DD-PBE0 on HSE06 geometries predicts that a substitutional palladium atom (PdSi) in c-silicon (charge -1, spin 1/2, about C1 symmetry, nucleus: Si with 4 Si at 2.34 to 2.36 Å, 3.88 Å from the atom with the most spin) (remark: not the lowest state that a search found; the ground state is unsure; rough, as it's sensitive to the k-mesh; the isotropic part lacks core polarization) has a Si-29 contact hyperfine constant of -26.5 MHz and an anisotropic ²⁹Si hyperfine constant b (A∥ = a + 2b) of -3.60 MHz.
PBEsol on HSE06 geometries gives the carbon self-interstitial (Cᵢ) in 3C-silicon carbide in F4̄3m (3C polytype, charge 0, spin 1, about D2d symmetry, nucleus: Si with 4 C at 1.78 to 1.89 Å, 1.78 Å from the atom with the most spin, mean of 4 alike) (remark: not a gapped ground state in this method; the isotropic part lacks core polarization) a Si-29 contact hyperfine constant of -42.8 MHz and an anisotropic ²⁹Si hyperfine constant b (A∥ = a + 2b) of -3.80 MHz.
HSE06 predicts that interstitial oxygen (Oᵢ) in beta-silicon nitride (charge +1, spin 1/2, about C1 symmetry, nucleus: Si with 4 N at 1.69 to 1.80 Å, 1.8 Å from the atom with the most spin, the higher in isotropic coupling's size of 2 such) (remark: the isotropic part lacks core polarization) has a Si-29 contact hyperfine constant of 18.8 MHz and an anisotropic ²⁹Si hyperfine constant b (A∥ = a + 2b) of -0.20 MHz.